DFT results

[rev-vdW-DF2] reaction AlH2(iPr-amd)* → AlH(iPr-amd)* + H* on Co(0001), iPr-amd: N,N'-diisopropylacetamidinate (remark: this method puts whole depositions too far uphill): reaction energy (each species adsorbed separately) = -0.01 eV
[rev-vdW-DF2//r2SCAN+rVV10] a-Si3N4 surface at coverages of 4.3 nm⁻² for NH2 and 4.3 nm⁻² for NH, etch step (*N)SiF3 + HCl(g) → *NH + SiClF3(g) (HCl breaking the last Si-N back bond; once the site has reacted with 2 HF; the site also has a dative bond to *NH2), pentacoordinate Si, starting bonds 1.61/1.61/1.63 Å to F and 1.73/2.15 Å to N, dissociation of the 1.73 Å bond, 1.16 nm² per cell (remark: not checked against measurements; its edge-sharing tetrahedra may be unusually reactive; one patch of a glass that a learned potential made; one site of one small amorphous model; the surface is metastable, as it has a lower form): reaction energy (from the separated reactants to the separated products) = 0.05 eV
[r2SCAN+rVV10//rev-vdW-DF2] the reaction cyclo[CCCHCHCHCH]* → cyclo[CCCCHCHCH]* + H* on Si-terminated tetragonal WSi2(112) precovered with 14.5 Si per nm², 1.24 nm² cell (remark: not checked against measurements; the surface itself rearranges; an adsorbed state may be short-lived; the layer rearranges into a lower form than its reference; the search may have missed a lower arrangement of the layer): reaction energy (each species adsorbed separately) = 0.17 eV
[optB88-vdW//rev-vdW-DF2] Si(CH3)2(OC(CF3)(CHC(CF3)(O)))* → Si(CH3)(OC(CF3)(CHC(CF3)(O)))* + CH3* on the Cu(111) surface (remark: not checked against measurements): reaction energy (each species adsorbed separately) = 0.87 eV